{"compound": "solid Al(C8H13O3)3 (C8H13O3 has SMILES CC([O-])=CC(=O)OC(C)(C)C)", "system": "molecular crystal, space group P21/c, 4 formula units per primitive cell", "method": "rev-vdW-DF2", "remark": "the volume may be wrong, to judge by measurements", "density [g/cm³]": 1.288, "lattice constant along the unique axis [Å]": 15.895}
{"compound": "polar Pca2₁ Hf₀.₅Zr₀.₅O₂ containing Ga on 12.5% of cation sites together with compensating O-site vacancies on 3.12% of O sites", "system": "(001) film at 0% biaxial strain, one quasi-random Hf14Zr14Ga4O62 cell", "method": "r2SCAN+rVV10", "density [g/cm³]": 7.861, "effective polar phonon frequency [cm-1]": 292}
{"compound": "solid Ga(C8H14NO)Cl2 (C8H14NO has SMILES CC([O-])=CC(C)=NC(C)C)", "system": "molecular crystal, space group P21/c, 4 formula units per primitive cell", "method": "rev-vdW-DF2", "density [g/cm³]": 1.663, "lattice constant along the unique axis [Å]": 9.451}
{"compound": "HfN", "space_group": "Fm-3m", "system": "vacancies created by randomly removing N atoms, 12.0 per 100 lattice sites, or 24% of the N sites", "method": "PBEsol", "density [g/cm³]": 13.9, "volume change from the perfect crystal with as many sites (uncertain by 0.5 points or more) [%]": -0.3}